First-principles data

When P substituting for Cu at the Σ5 (310)[001] symmetric tilt grain boundary in θ-CuAl2 (solute coverage of 1.1 nm⁻²) is calculated with RPBE (remark: not checked against measurements; may include another fault beside the boundary), the segregation energy at the most favorable site relative to the corresponding bulk CuAl2 site, negative if segregating is -0.41 eV.